strontium titanium oxide [Pm-3m, #221] (cubic perovskite structure, in shear on (001) along [110], other stresses relaxed) was studied in r²SCAN (remark: in r2SCAN the structure is unstable, or nearly so, even before it's strained), where its separation of the strontium–oxygen neighbours most extended by the load when sheared to 17.5% strain equals 2.960 angstrom, its separation of the strontium–oxygen neighbours most extended by the load when sheared to 21% strain equals 3.009 angstrom, its separation of the strontium–oxygen neighbours most extended by the load when sheared to 24.5% strain equals 3.060 angstrom, its separation of the strontium–oxygen neighbours most extended by the load when sheared to 28% strain equals 3.118 angstrom, its separation of the strontium–oxygen neighbours most extended by the load when sheared to 31.5% strain equals 3.182 angstrom and its separation of the strontium–oxygen neighbours most extended by the load when sheared to 35% strain equals 3.254 angstrom. CH3CHCH2/RhAl(110) with mixed Al/Rh termination was studied in rev-vdW-DF2 (remark: this method missed its lab check), where its ΔE_ads (negative for stable adsorption) equals -1.03 eV and its formation energy referenced to gas-phase CH4 and H2 equals 1.80 eV. Within r2SCAN+rVV10, one Sb atom on free-standing graphene with a divacancy rebuilt as three pentagons and three heptagons (remark: this method missed its lab check) is found to have an adsorption energy at the most stable site, relative to the isolated atom (positive = bound) of 0.81 eV, an energy of the transition state for crossing the sheet, with the free atom as zero of 5.20 eV, a lowest-energy-site energy with respect to bulk antimony of 1.99 eV, an E_f of the penetration transition state (μ_Sb = bulk Sb) of 7.99 eV, a lowest-energy-site energy with respect to an adatom on the pristine monolayer of -0.64 eV and an energy relative to an adatom on the pristine sheet at the transition state for passing through of 5.36 eV. Within HSE06 on r2SCAN geometries, an In atom (bonded to 5 O and 1 H; to 5 O without the defect; 1.98 Å from the defect) at interstitial H (charge -1; as H on metal; nearest metals Ga at 1.7 Å, In at 2.0 Å, Ga at 3.3 Å, In at 3.3 Å and In at 3.4 Å) in amorphous In-Ga oxide (In:Ga = 1:1) (remark: such values missed their lab check, which had only other elements; a learned potential made the glass; usually not the lowest form at this charge) is found to have a ¹¹⁵In quadrupolar coupling constant C_Q of -222 MHz.